InLiO, slab cut parallel to the (110) plane, thickness ≈ 9 Å, indices referred to the ordered cell, Tl substituted for the outermost In | DFT-PBE (remark: doubtful) | vacuum work function: 4.15 eV
rock-salt GaN [Fm-3m], (001) surface, 6.4 Å film | PET-OMat-S (machine-learned potential) | specific surface energy: 0.79 J/m²
Ir, (0 0 1) surface, 7.7 Å thick film | DFT-PBEsol | mean nearest-neighbour (NN) spacing: 2.639 Å | film thickness t from the outermost nuclear positions: 5.590 Å | minimum atomic pair distance r_min: 2.639 Å
monoclinic NaOH [No. 11], (1 1 0) surface, 9.4 Å thick film | DFT-PBEsol | calculated band gap: 2.93 eV
orthorhombic FeNiB2 [No. 31], (1 0 0) surface, 7.7 Å thick film | DFT-PBEsol (remark: doubtful) | vacuum work function: 5.19 eV
monoclinic Ba2LaTaO6 [No. 12], neutral vacancy on the O sublattice (V(O)) (4-fold site), supercell of 30 atoms | SCAN | calculated maximum gap around the Fermi energy: 3.269 eV | calculated occupied-unoccupied gap: 0.631 eV
Hf3ZrO8 [P2/m], neutral Zr-on-Hf antisite (site 2 of 2), 24-atom cell | DFT-r2SCAN | calculated maximum gap around the Fermi energy: 4.173 eV | calculated occupied-unoccupied gap: 4.173 eV
Hf6NbN7 [R-3m] | PET-OMAD-S (machine-learned potential) | formation energy per atom: -1.83 eV per atom
monoclinic Cd3Hg3Se2STe3 [No. 8], neutral Te antisite on the Se site (Te(Se)), 36-atom supercell, referenced to the pure elements | PBE+D4 (remark: doubtful: it includes the strain energy of another functional's geometry) | E_form: 0.27 eV
Cd4S3Te [P3m1], As substituting for S (site 2 of 3), 1 in 12 | DFT-PBEsol | energy of substitution: 1.74 eV
trigonal TaWS3Te [No. 156], neutral vacancy on the Te sublattice (V(Te)), supercell of 24 atoms | r²SCAN+D3(BJ) | near-Fermi-level density of states (DOS, window half-width ≈ 0.4 eV): 0.367 states/eV per atom
monoclinic Ni3Bi4 [No. 12] | MACE-MPA-0 (machine-learned potential) | K_0: 76 GPa
GeO2, slab cut parallel to the (101) plane, thickness ≈ 7 Å | DFT-PBEsol | ionization energy: 7.53 eV
rhombohedral BiSbSe2Te [No. 160], freestanding sheet, 1-layer | PBEsol+D3(BJ) | energy of cleavage: 0.71 J/m²
monoclinic ordered Ba0.25Sr0.75ZrO3 [No. 6] | DFT-PBE | mass density: 5.500 g/cm^3 | mean nearest-neighbour (NN) spacing: 2.208 Å | a-axis lattice constant: 5.883 Å | b lattice parameter: 8.318 Å | c: 5.905 Å | cell angle beta (conventional cell): 90.16 °
monoclinic RhCo [No. 12], (1 0 0) surface, 4.2 Å thick film | DFT-PBEsol | mean nearest-neighbour (NN) spacing: 2.438 Å | film thickness t from the outermost nuclear positions: 2.096 Å | minimum atomic pair distance r_min: 2.386 Å
cubic SrPbNb2O6 [No. 225] | DFT-PBEsol | near-Fermi-level density of states (DOS, window half-width ≈ 0.4 eV): 0.292 states/eV per atom | Hill shear modulus: 59.11 GPa | E_Hill: 160.9 GPa | maximum zone-centre vibrational frequency of the computational cell: 754.3 cm⁻¹ | ν_VRH: 0.361 | isotropic aggregate V_P: 6.091 km s⁻¹
cubic ordered BaZr0.5Ti0.5O3 [No. 225] | MACE-MPA-0 (machine-learned potential) (remark: doubtful: the cell and its end members may not have kept one structure) | formation energy referenced to the Pm-3m phases of BaZrO3 and BaTiO3: -2.160 meV per atom
monoclinic Hf2ZrSe3Te3 [No. 8], freestanding sheet, 1-layer | optB88-vdW | energy of cleavage: 0.38 J/m²
monoclinic FePTe3 [No. 12], freestanding sheet, 1-layer | rVV10 | mean nearest-neighbour (NN) spacing: 2.521 Å | thickness t measured between outermost atomic centres: 3.076 Å | a-axis lattice constant: 6.742 Å
trigonal GeSiCSn [No. 156], (11-20) surface, 5.6 Å thick film | DFT-PBE | mean nearest-neighbour (NN) spacing: 2.059 Å | film thickness t from the outermost nuclear positions: 4.717 Å | minimum atomic pair distance r_min: 1.774 Å
18R-ZnS, S-site As (As(S)) (site 3 of 6), As doping level: 5.56% | DFT-PBEsol | calculated maximum gap around the Fermi energy: 1.627 eV | calculated occupied-unoccupied gap: 0.000 eV; vs measured: undoped ZnS (β, F-43m): band gap 3.66 eV
L12 AlCo3 | DFT-PBEsol | K_0: 210 GPa
rocksalt MgS, (1 1 0) surface, 20.1 Å thick film | PBEsol+D3(BJ) | calculated direct band gap: 1.769 eV